First-principles data

Formula, Space group, Case, Theory, Result
zinc-blende GaAs, "F-43m, #216", "Se_{As} defect, charge state +1", DFT-r2SCAN, average partial charge from Bader analysis of 4 gallium atoms 2.6 Å away from the defect center 0.71 e; average partial charge from Bader analysis of 11 arsenic atoms 4.0 Å away from the defect center -0.66 e
4H-SiC, -, "(Cl_{C} + Ga_{Si}) complex, 4H polytype, charge +2, on the C site with 4 Si at 1.89 Å and the Si site with 4 C at 1.89 to 1.90 Å, atom: Ga with 3 C at 1.93 Å and 1 Cl at 2.37 Å, part of the defect", DFT-r2SCAN, net Bader charge on Ga in the ground state 1.25 e
Ga adatom on free-standing 1L 1H-MoTe2 with one top-face Te atom exchanged for O, -, "relaxed adsorption geometry, approach from above", r2SCAN+rVV10, "net atomic charge of Ga from Bader analysis 0.66 e; Hirshfeld atomic spin moment, Ga 0.01 μB; total magnetic moment 1 μB; shortest Ga–O distance d_min 1.99 angstrom"
wurtzite GaN, "P63mc, #186", "(Ge_{Ga} + Sc_{Ga}) complex, charge state +1", DFT-r2SCAN, net atomic charge from Bader analysis for one Ga atom 3.6 Å from the center of the defect 1.61 e; average partial charge from Bader analysis of 4 gallium atoms 4.2 Å away from the defect center 1.62 e; net atomic charge from Bader analysis for one Ga atom 4.8 Å from the center of the defect 1.62 e